Calculated properties

1. La5IrGa2 (Pbam): hybrid DFT (HSE06) DOS within ~0.4 eV of E_F 0.790 states/eV per atom
2. La4As2SbBi (P2/m), neutral La vacancy (next to 3 As, 2 Bi and 1 Sb), 32-atom cell: DFT (r2SCAN) DOS within ~0.4 eV of E_F 0.373 states/eV per atom
3. tetragonal Hf3Si2 (P4/mbm, tetragonal), substitutional Ga on the Hf site (4-fold site), substitution level 1/18: hybrid DFT (HSE06) DOS within ~0.4 eV of E_F 0.413 states/eV per atom
4. rhombohedral La2AuAl6Ge4 (R-3m, rhombohedral): GAM DOS within ~0.4 eV of E_F 0.473 states/eV per atom
5. hexagonal Ti2Cr2AlC3 (P63/mmc, hexagonal), substitutional Mn on the Cr site, with 25% manganese: AM05 DOS within ~0.4 eV of E_F 0.525 states/eV per atom, spin polarization near the Fermi level 4.70 %, total spin moment m_s of the cell 4.672 Bohr magnetons, largest on-site spin moment 1.833 Bohr magnetons
6. orthorhombic Sc4Nb6Ge5As (Amm2, orthorhombic), two solute atoms far from each other: hybrid DFT (HSE06) DOS within ~0.4 eV of E_F 0.400 states/eV per atom
7. hexagonal Ti4GaSiC2 (P-6m2, hexagonal), neutral Ti-on-Ga antisite defect, supercell of 32 atoms: DFT (r2SCAN) DOS within ~0.4 eV of E_F 0.465 states/eV per atom
8. tetragonal Mg4NiCu (P4/mcc, tetragonal): DFT-PBEsol DOS within ~0.4 eV of E_F 0.400 states/eV per atom
9. CrPd5P (P4/mmm), C substituting for P, 1 in 4: hybrid DFT (HSE06) (remark: doubtful: the cells may be in different spin or electronic states, so their differences needn't come from the stated change) DOS within ~0.4 eV of E_F 0.245 states/eV per atom, spin polarization near the Fermi level 30.40 %, total spin moment m_s of the cell 14.46 Bohr magnetons, largest on-site spin moment 3.576 Bohr magnetons
10. hexagonal CaAg6Ga4 (P-6m2, hexagonal), substitutional Ge on the Ga site (9-fold site), substitution level 1/12: hybrid DFT (HSE06) DOS within ~0.4 eV of E_F 0.310 states/eV per atom
11. rhombohedral Pt3Se4 (R-3m, rhombohedral), neutral C in an interstitial position, supercell of 28 atoms: HSE03 DOS within ~0.4 eV of E_F 0.289 states/eV per atom
12. rhombohedral MgAu4Zn2Al (R-3m, rhombohedral): vdW-DF2 DOS within ~0.4 eV of E_F 0.264 states/eV per atom